interstitial H near the interface of amorphous HfO2 on amorphous Al2O3, 5.8 Å into the amorphous HfO2 from interface 1, bonded to 1 O at charge +1, bonded to 3 Hf at charge -1
functional: hybrid DFT (HSE06)
remark: one site in one model; its depth differs with its charge
net spin moment (charge state -1): 0.00 μB
length of the H atom's shortest bond, to Hf (charge state -1): 2.058 Å
intrinsic atomic orbital (IAO) charge of the H atom (charge state -1): -0.29 e

(V_N + H) near the interface of polar-oriented GaN with overlying Si₃N₄, 3.9 Å into the GaN from interface 1, the Ga face, (0001), of GaN against Si3N4
functional: hybrid DFT (HSE06)
remark: one site in one model
net spin moment (charge state -1): 1 μB
length of the H atom's shortest bond, to Ga (charge state -1): 1.587 Å
intrinsic atomic orbital (IAO) charge of the H atom (charge state -1): -0.14 e
largest Hirshfeld spin of one atom, on Ga (charge state -1): 0.23 μB

lone H atom on monolayer h-BN (free-standing) with an SW (5-7-7-5) defect, the relaxed defect's two sides differ, and one is called the upper, where it lands from below
functional: HSE06-D3(BJ) on r²SCAN+rVV10 geometries
remark: the atom heals the defect
net spin moment: 1 μB
calculated gap between the filled and empty levels at Γ (in a periodic sheet of 72 atoms): 2.06 eV

V_O near the orthorhombic Hf₀.₅Zr₀.₅O₂(100)/amorphous Al₂O₃ interface, 4.2 Å into the amorphous Al2O3 from interface 1, at a site bonded to 3 Al
functional: hybrid DFT (HSE06)
remark: one site in one model
net spin moment (charge state +2): 0.00 μB
shortest distance across the vacancy, Al-Al (charge state +2): 3.36 Å

H added to a regular Si-Si bond near the interface of SiO₂ on Si-strained Si₀.₇₅Ge₀.₂₅(001), 1.6 Å into the Si0.75Ge0.25 from interface 1
functional: hybrid DFT (HSE06)
remark: one site in one model; its depth differs with its charge
net spin moment (charge state -1): 0.00 μB
length of the H atom's shortest bond, to Si (charge state -1): 1.528 Å
intrinsic atomic orbital (IAO) charge of the H atom (charge state -1): -0.21 e

Ge on Hf's site near the interface of monoclinic HfO2(001) on amorphous SiO2, 0.5 Å into the monoclinic HfO2 from interface 2, at a site bonded to 7 O
functional: hybrid DFT (HSE06)
remark: one site in one model
net spin moment (charge state -1): 1 μB
length of the Ge atom's shortest bond, to O (charge state -1): 1.774 Å
intrinsic atomic orbital (IAO) charge of the Ge atom (charge state -1): 1.21 e
largest Hirshfeld spin of one atom, on Ge (charge state -1): 0.46 μB

Ga_As near the HfO₂/GaAs(110) interface, 5.2 Å into the GaAs from interface 1, the upper (110) face of GaAs against HfO2, at a site bonded to 4 Ga
functional: hybrid DFT (HSE06)
remark: one site in one model
net spin moment (charge state 0): 0.00 μB
length of the Ga atom's shortest bond, to Ga (charge state 0): 2.376 Å
intrinsic atomic orbital (IAO) charge of the Ga atom (charge state 0): -0.09 e

H interstitial near the interfaces of a ZrO₂/SiO₂/Si(001) gate stack, 0.3 Å into the amorphous SiO2 from interface 4, the lower (001) face of Si against SiO2, bonded to 1 O at charge +1, bonded to 1 Si at charge -1
functional: hybrid DFT (HSE06)
remark: one site in one model; its depth differs with its charge
net spin moment (charge state -1): 0.00 μB
length of the H atom's shortest bond, to Si (charge state -1): 1.451 Å
intrinsic atomic orbital (IAO) charge of the H atom (charge state -1): -0.16 e

nitrogen dangling bond with three Ga neighbours plus an added F atom, near the interface of SiO₂ grown on the polar faces of Al₀.₂₅Ga₀.₇₅N, 1.1 Å into the Al0.25Ga0.75N from interface 2, the N face, (000-1), of Al0.25Ga0.75N against SiO2
functional: hybrid DFT (HSE06)
remark: one site in one model
net spin moment (charge state 0): 0.00 μB
length of the F atom's shortest bond, to N (charge state 0): 1.422 Å
intrinsic atomic orbital (IAO) charge of the F atom (charge state 0): -0.17 e

interstitial C near the nitrided SiO₂/4H-SiC(11-20) interface, 0.9 Å into the amorphous SiO2 from interface 2, bonded to 1 N at charge +2, bonded to 1 H + 1 O + 2 Si at charge -2
functional: hybrid DFT (HSE06)
remark: one site in one model; the defect moves or rebonds away from this site
net spin moment (charge state -2): 0.00 μB
length of the C atom's shortest bond, to H (charge state -2): 1.088 Å
intrinsic atomic orbital (IAO) charge of the C atom (charge state -2): -0.61 e

Ge vacancy near the interface of pseudomorphic Si on Si0.75Ge0.25(001), 2.1 Å into the Si0.75Ge0.25 from interface 1, at a site bonded to 4 Si
functional: hybrid DFT (HSE06)
remark: one site in one model
net spin moment (charge state -2): 0.00 μB
shortest distance across the vacancy, Si-Si (charge state -2): 2.59 Å

H_i near the SiO₂/Si₀.₅Ge₀.₅(001) interface, Si₀.₅Ge₀.₅ strained to Si, 0.9 Å into the amorphous SiO2 from interface 2, bonded to 1 O at charge +1, bonded to 1 Si at charge -1
functional: hybrid DFT (HSE06)
remark: one site in one model; its rebonding leaves an atom further out short of a bond
net spin moment (charge state 0): 1 μB
length of the H atom's shortest bond, to Si (charge state 0): 1.476 Å
intrinsic atomic orbital (IAO) charge of the H atom (charge state 0): -0.19 e
largest Hirshfeld spin of one atom, on Si (charge state 0): 0.45 μB

Ge vacancy near the interface between SiO₂ and relaxed Si₀.₂₅Ge₀.₇₅(001), 4.7 Å into the Si0.25Ge0.75 from interface 2, at a site bonded to 3 Ge + 1 Si
functional: hybrid DFT (HSE06)
remark: one site in one model
net spin moment (charge state -1): 1 μB
shortest distance across the vacancy, Ge-Ge (charge state -1): 3.21 Å
largest Hirshfeld spin of one atom, on Ge (charge state -1): 0.41 μB

As vacancy near the heterointerface of Al₀.₂₅Ga₀.₇₅As grown pseudomorphically on GaAs(001), 2.1 Å into the Al0.25Ga0.75As from interface 1, at a site bonded to 1 Al + 3 Ga
functional: hybrid DFT (HSE06)
remark: one site in one model
net spin moment (charge state -1): 0.00 μB
shortest distance across the vacancy, Al-Ga (charge state -1): 2.74 Å

V_O with added N near the a-SiO₂/a-InGaZnO₄ interface, 0.3 Å into the amorphous SiO2 from interface 1
functional: hybrid DFT (HSE06)
remark: one site in one model; the passivant doesn't stay bonded at the defect; its depth differs with its charge
net spin moment (charge state +5): 0.00 μB
length of the N atom's shortest bond, to O (charge state +5): 1.224 Å
intrinsic atomic orbital (IAO) charge of the N atom (charge state +5): 0.35 e

N vacancy near the heterointerface of Al₀.₅Ga₀.₅N grown pseudomorphically on GaN(0001), 6.1 Å into the GaN from interface 2, the N face, (000-1), of GaN against Al0.5Ga0.5N, at a site bonded to 4 Ga
functional: hybrid DFT (HSE06)
remark: one site in one model
net spin moment (charge state +2): 1 μB
shortest distance across the vacancy, Ga-Ga (charge state +2): 3.50 Å
largest Hirshfeld spin of one atom, on Ga (charge state +2): 0.15 μB

O vacancy with 2 N in place of 2 O beside it near the interface of amorphous HfO2 on monolayer WS2, 1.1 Å into the amorphous HfO2 from interface 1
functional: HSE06+D3(BJ)
remark: one site in one model; involves a charge at which two N have bonded as N2 or its anion; the defect moves or rebonds away from this site
net spin moment (charge state +5): 1 μB
largest Hirshfeld spin of one atom, on N (charge state +5): 0.35 μB

an O vacancy with added NH near the interface of HfO2 on Si(001), 0.3 Å into the amorphous HfO2 from interface 1, the upper (001) face of Si against HfO2
functional: hybrid DFT (HSE06)
remark: one site in one model; the passivant doesn't stay bonded at the defect; its depth differs with its charge
net spin moment (charge state +2): 0.00 μB

missing N atom with added O near the SiO₂/Si₃N₄ interface, 0.7 Å into the amorphous Si3N4 from interface 1
functional: hybrid DFT (HSE06)
remark: one site in one model
net spin moment (charge state -1): 0.00 μB
length of the O atom's shortest bond, to Si (charge state -1): 1.632 Å
intrinsic atomic orbital (IAO) charge of the O atom (charge state -1): -0.93 e

near-interface Sn_In plus F in an a-HfO₂/a-In₂O₃ stack, 6.6 Å into the amorphous In2O3 from interface 1
functional: hybrid DFT (HSE06)
remark: one site in one model; the passivant doesn't stay bonded at the defect
net spin moment (charge state +2): 0.00 μB

near-interface O vacancy in HfO₂/GaN(0001), 3.3 Å into the amorphous HfO2 from interface 1, the Ga face, (0001), of GaN against HfO2, at a site bonded to 4 Hf
functional: hybrid DFT (HSE06)
remark: one site in one model
net spin moment (charge state -1): 1 μB
shortest distance across the vacancy, Hf-Hf (charge state -1): 3.06 Å
largest Hirshfeld spin of one atom, on Hf (charge state -1): 0.27 μB

O interstitial near the amorphous Al₂O₃/amorphous In₃GaZn₂O₈ interface, 3.4 Å into the amorphous In3GaZn2O8 from interface 2, bonded to 1 In + 1 O + 1 Zn at charge 0, bonded to 1 In + 2 Zn at charge -2
functional: hybrid DFT (HSE06)
remark: one site in one model; the defect moves or rebonds away from this site; its depth differs with its charge
net spin moment (charge state -2): 0.00 μB
length of the O atom's shortest bond, to Zn (charge state -2): 1.957 Å
intrinsic atomic orbital (IAO) charge of the O atom (charge state -2): -1.12 e

V_Si with 3 H atoms added, near the interface of Si₄O₅N₂ on Si(001), 1.0 Å into the Si from interface 1
functional: hybrid DFT (HSE06)
remark: one site in one model
net spin moment (charge state 0): 1 μB
largest Hirshfeld spin of one atom, on Si (charge state 0): 0.52 μB

undercoordinated Ge site (one dangling bond, three bonds to Ge) occupied by N instead of Ge near the interface between a film of SiO₂ and its Ge(001) substrate, 1.0 Å into the Ge from interface 2
functional: hybrid DFT (HSE06)
remark: one site in one model
net spin moment (charge state -1): 1 μB
length of the N atom's shortest bond, to Ge (charge state -1): 1.917 Å
intrinsic atomic orbital (IAO) charge of the N atom (charge state -1): -0.86 e
largest Hirshfeld spin of one atom, on Ge (charge state -1): 0.12 μB

one H atom on free-standing monolayer 1H-MoS2 with two S vacancies, one in each face and as close as they can be, at the transition state for passing through
functional: rev-vdW-DF2 on r²SCAN+rVV10 geometries
net spin moment: 1 μB

single Si atom interacting with a perfect free-standing monolayer of 1H-WS₂, where it lands
functional: rev-vdW-DF2 on r²SCAN+rVV10 geometries
net spin moment: 2 μB

O vacancy with added NH near the a-ZrO₂/a-Al₂O₃ interface, 0.1 Å into the amorphous Al2O3 from interface 1
functional: hybrid DFT (HSE06)
remark: one site in one model
net spin moment (charge state 0): 0.00 μB

V_O–2H complex near the interface of SiO₂ on the polar GaN faces, 2.5 Å into the amorphous SiO2 from interface 1, the Ga face, (0001), of GaN against SiO2
functional: hybrid DFT (HSE06)
remark: one site in one model; the passivant doesn't stay bonded at the defect; the defect moves or rebonds away from this site
net spin moment (charge state +4): 0.00 μB

V_O with added N near the a-Al₂O₃/a-InGa₃Zn₂O₈ interface, 5.2 Å into the amorphous Al2O3 from interface 1
functional: hybrid DFT (HSE06)
remark: one site in one model; the defect moves or rebonds away from this site
net spin moment (charge state +5): 0.00 μB
length of the N atom's shortest bond, to O (charge state +5): 1.192 Å
intrinsic atomic orbital (IAO) charge of the N atom (charge state +5): 0.36 e

Ga vacancy with added 2 H near the interface of pseudomorphic Al0.25Ga0.75N on GaN(0001), 4.2 Å into the Al0.25Ga0.75N from interface 1, the Ga face, (0001), of GaN against Al0.25Ga0.75N
functional: hybrid DFT (HSE06)
remark: one site in one model
net spin moment (charge state 0): 1 μB
largest Hirshfeld spin of one atom, on N (charge state 0): 0.72 μB

one Ar atom on free-standing monolayer h-BN with a triangular 16-atom hole (ten B and six N) whose 12 rim atoms are replaced by O, the relaxed defect's two sides differ, and one is called the upper, in its physisorption well on the upper side
functional: r²SCAN+rVV10
net spin moment: 0.00 μB

Si-Si + N complex at a regular bond near the SiO₂/Si(001) interface, 0.2 Å into the amorphous SiO2 from interface 2
functional: hybrid DFT (HSE06)
remark: one site in one model
net spin moment (charge state 0): 1 μB
length of the N atom's shortest bond, to Si (charge state 0): 1.711 Å
intrinsic atomic orbital (IAO) charge of the N atom (charge state 0): -1.10 e
largest Hirshfeld spin of one atom, on Si (charge state 0): 0.33 μB